DFT results

carbon (Fd-3m), Mg_C-Be_C complex, charge +1, spin 1/2, about Cs symmetry, nucleus: C with 4 C at 1.48 to 1.55 Å, 1.48 Å from the atom with the most spin, mean of 2 alike by hybrid DFT (HSE06) => principal ¹³C hyperfine value (smallest in size) -11.9 MHz, principal ¹³C hyperfine value (middle in size) -15.9 MHz, principal ¹³C hyperfine value (largest in size) -17.5 MHz, core-polarization part of the isotropic ¹³C hyperfine coupling 0.80 MHz